First-principles data

NiCu2Al (P2/m), Au substituting for Cu (next to 2 Al, 6 Cu and 4 Ni), under +3.6% of biaxial strain in the (010) plane (on the ordered crystal's own axes), 25% Au; optB88-vdW; mean density of states in a window of roughly ±0.4 eV centred on EF 0.457 states/eV per atom
BiSbSe2Te (R3m), 2D form, 1 layer; PBEsol+D3(BJ); electron affinity (EA) 4.59 eV
GaB2As3 (Cmc21), (110) surface, 5.4 Å film; DFT-PBEsol; surface energy σ 0.96 J m⁻²
YSc2InN4 (I-4m2); RPBE; reciprocal of the direction-averaged inverse hole effective mass 0.344 m_e
Al4N3F3 (C2); DFT-PBE; frequency of the lowest Γ-point optical mode (negative values denote imaginary frequencies) 168.0 cm⁻¹
ordered CdIn0.5Ga1.5O4 (R-3m); DFT-PBEsol; G_VRH 53.99 GPa; Young's modulus (Voigt–Reuss–Hill average) 145.6 GPa; single-crystal elastic constant C11 235.8 GPa; single-crystal elastic constant C12 114.0 GPa; single-crystal elastic constant C13 113.0 GPa; single-crystal elastic constant C33 301.8 GPa
Ta2PdS6 (C2/m), sheet, 2 layers; PBE+D3(BJ); nearest-neighbor distance averaged over all atoms 2.406 Å; separation of the outermost nuclei along the surface normal 9.397 Å; avg. interlayer spacing 5.743 Å
gamma-InSe (R3m), point defect V_In^{×} (site 2 of 2), 28-atom cell, In-rich; PBE+D3(BJ) (remark: doubtful); formation energy E_f 2.22 eV
NaCl-type LiI, (110) face, 10.5 Å film; HSE06@PBE; electron affinity (EA) 1.82 eV [experiment: LiI (Fm-3m): electron affinity = 1.4 eV]
ordered Cd0.5Mg0.5Cl2 (C2/m), 2D form, 3 layers; PBE0; ionization potential 9.23 eV
PbSnSeTe (R3m), (11-20) surface, 8.8 Å film; PET-OMat-S (machine-learned potential); surface energy σ 0.19 J m⁻²
α-cristobalite GeO2; PBE0@PBE; calculated minimum direct energy gap 6.078 eV [experiment: GeO2 (rutile, P42/mnm): band gap = 4.68 eV]